Calculated properties

a single Rh adatom on Au(100) was studied in transition-state theory on PBEsol with r2SCAN+rVV10's prefactor (remark: the same calculation in r2SCAN+rVV10 missed its lab check on barriers; the adatom is metastable, as it's lower once it enters or rearranges the surface; functionals disagree on its spin; the prefactor is assumed, and may be tenfold off), where its rate per path of exchange with a surface atom (25 °C) equals 2.4e+07 s⁻¹, its rate per path of exchange with a surface atom (100 °C) equals 2.6e+08 s⁻¹, its rate per path of exchange with a surface atom (250 °C) equals 4e+09 s⁻¹ and its rate per path of exchange with a surface atom (400 °C) equals 1.8e+10 s⁻¹.
Within transition-state theory on r2SCAN+rVV10 with PBEsol's prefactor, a single Os adatom on the Rh(110) surface (remark: this method missed its lab check on barriers; functionals disagree on its spin; the slab's magnetism may be an artefact; the prefactor is assumed, and may be tenfold off) is found to have a rate per path of exchange with a surface atom (25 °C) of 1000 s⁻¹, a rate per path of exchange with a surface atom (100 °C) of 70000 s⁻¹, a rate per path of exchange with a surface atom (250 °C) of 8.9e+06 s⁻¹ and a rate per path of exchange with a surface atom (400 °C) of 1.3e+08 s⁻¹.
Within transition-state theory on r2SCAN+rVV10 with PBEsol's prefactor, a lone copper adatom on a pseudomorphic Ru monolayer film on W(110) (remark: not checked against measurements; the search for paths was incomplete; a lower route may have been missed; the slab's magnetism may be an artefact; the clean slab's structure differs between functionals; the added element's arrangement is assumed; the prefactor is assumed, and may be tenfold off) is found to have a rate per path of exchange with a surface atom (25 °C) of 8.9e-05 s⁻¹, a rate per path of exchange with a surface atom (100 °C) of 0.20 s⁻¹, a rate per path of exchange with a surface atom (250 °C) of 1300 s⁻¹ and a rate per path of exchange with a surface atom (400 °C) of 170000 s⁻¹.
Within transition-state theory on RPBE with r2SCAN+rVV10's prefactor, a single Ag adatom on the Al(110) surface (remark: the same calculation in r2SCAN+rVV10 missed its lab check on barriers; the prefactor is assumed, and may be tenfold off) is found to have a rate per path of exchange with a surface atom (25 °C) of 1.6e+06 s⁻¹, a rate per path of exchange with a surface atom (100 °C) of 2.8e+07 s⁻¹, a rate per path of exchange with a surface atom (250 °C) of 7.2e+08 s⁻¹ and a rate per path of exchange with a surface atom (400 °C) of 4.4e+09 s⁻¹.
a single Mo adatom on Cr-substituted Cu(111) (Cr in 1/4 of the top layer) was studied in transition-state theory on RPBE with PBEsol's prefactor (remark: not checked against measurements; the search for paths was incomplete; functionals disagree on its spin; the added element's arrangement is assumed; the prefactor is assumed, and may be tenfold off), where its rate per path of exchange with a surface atom (25 °C) equals 1.1e-07 s⁻¹, its rate per path of exchange with a surface atom (100 °C) equals 0.00085 s⁻¹, its rate per path of exchange with a surface atom (250 °C) equals 22 s⁻¹ and its rate per path of exchange with a surface atom (400 °C) equals 6300 s⁻¹.